Simulation summary

With r²SCAN on HSE06 geometries, we obtain for the W interstitial in GaN (charge +3, spin 1/2, about Cs symmetry, nucleus: N with 3 Ga at 1.96 to 1.98 Å and 1 W at 1.98 Å, 1.98 Å from the atom with the most spin, mean of 2 alike) a ¹⁴N nuclear quadrupole coupling constant of 0.94 MHz and a Voronoi spin population of the atom of 0.054 electrons.